Computed values

- an O vacancy with added 2 F near the interface of Al2O3 on Al0.25Ga0.75N(0001), 0.8 Å into the amorphous Al2O3 from interface 1, the Ga face, (0001), of Al0.25Ga0.75N against Al2O3: r²SCAN (remark: one site in one model; not checked against measurements) binding energy (positive if bound) relative to 2 separate atoms of interstitial F 5.2 Å into the amorphous Al2O3 (Fermi level at the CBM of Al0.25Ga0.75N) -0.43 eV